DFT results

intermetallic MgIn₈ in I4/mmm by HISS (remark: doubtful) -> density of states within about 0.4 eV of the Fermi level 0.405 states/eV per atom
La₄SbAs₂Te in P2/m, point defect Se_Te, substitution level 1/4 by optB88-vdW -> density of states within about 0.4 eV of the Fermi level 0.293 states/eV per atom
K2FeGeTe4 in I-42m, Ag substituting for Fe, 1 in 4 by HISS -> net spin moment of the cell 13 μB, largest spin moment on one atom 3.913 μB
Bi₂STeI₂ in Pm, nanosheet, 2L by PET-OMat-S+D3(BJ) (machine-learned potential) -> cleavage energy 0.3 J/m²
gadolinium bismuth oxide (GdBiO₄) in C2/c, point defect Sb_Bi, substitution level 1/4 by TASK -> net spin moment of the cell 28 μB, largest spin moment on one atom 6.748 μB
calcium copper iridium oxide (CaCu₃Ir₄O₁₂) in Im3̄, point defect Fe_Cu, substitution level 1/6 by TM -> spin polarisation near the Fermi level 19.08 %, net spin moment of the cell 1.242 μB, largest spin moment on one atom 2.557 μB
hafnium platinum oxide (HfPt₂O₆) in P3̄1m by HSE06 -> theoretical band gap 3.3 eV
zirconium cobalt germanide (Zr₂CoGe₂) in C2/m by r2SCAN -> volume 17 Å³ per atom
Hf₃RhCoCuAl₃ in P6̄, point defect Rh_Al⁰, cell size N_atoms = 27 by MS0 -> density of states within about 0.4 eV of the Fermi level 0.484 states/eV per atom
manganese nitride (MnN) in I4/m by PBEsol+DMFT -> largest lasting moment of a d shell in the paramagnet 0.474 μB, largest instantaneous moment of a d shell 2.052 μB, mass enhancement of the quasiparticles 1.608
(0 0 1) HT-TiPtGe surface, 15.0 Å slab by MACE-MPA-0 (machine-learned potential) -> surface energy 1.7 J/m²
Nb6Ru7 in R-3m, (10-11) surface, 8.7 Å film by SevenNet-l3i5 (machine-learned potential) -> surface energy 2.2 J/m²
TaW₃S₂Se₆ in Pmm2, point defect W_S⁰, pure-element reservoirs, 24-atom supercell by r2SCAN+rVV10 -> defect formation energy 5.1 eV
Al2Ga2PSb3 in Amm2 by LDA -> highest zone-centre vibration of the computed cell 385.6 cm⁻¹
Cr₂Te₂BrI in Pmm2, nanosheet, 2L by r2SCAN+rVV10 -> theoretical band gap 0.0 eV
Rb₂AsOF₅ in I4mm, point defect V_Rb⁰, cell size N_atoms = 36 by HSE06 -> theoretical widest gap near the Fermi level 4.839 eV, theoretical gap between filled and empty levels 0.076 eV, net spin moment of the cell 1 μB, largest spin moment on one atom 0.388 μB
magnesium indium selenide (MgIn₅Se₈) in I4̄m2, point defect Nᵢ⁰, pure-element reservoirs, 28-atom supercell by HSE06 (remark: doubtful: it includes the strain energy of another functional's geometry) -> defect formation energy 2.3 eV
Zr3N2S in P63/mmc, C substituting for S, 1 in 6 by PBEsol -> substitution energy 2.9 eV
neptunium rhodium germanide (NpRh₂Ge₂) in I4/mmm by r2SCAN+SOC -> density of states within about 0.2 eV of the Fermi level 0.665 states/eV per atom, largest spin moment on one atom 3.725 μB, largest orbital moment on one atom, in size 1.593 μB
Sc₂PAs in R3̄m by PBEsol -> energy of formation -1.5 eV per atom
(1 0 0) tetragonal Heusler FeRh₂Sn surface, 6.1 Å slab by HSE03 -> theoretical band gap 0.0 eV
Mg3CuAl3Ge2 in P31m, Bi substituting for Ge, 1 in 6 by r2SCAN -> lattice constant a 6.772 Å, lattice constant c 4.052 Å, mean distance from the doped site to its 9 nearest neighbours 2.954 Å, change in volume per atom 3.799 %
intermetallic Fe₅CoPdPt₃ in Pmm2 by PBEsol -> energy of formation -0.1 eV per atom
intermetallic Pd₄AuCu, film with its surfaces parallel to the (110) planes, ~12 Å thick, outermost Au replaced by Li by optPBE-vdW -> work function 4.8 eV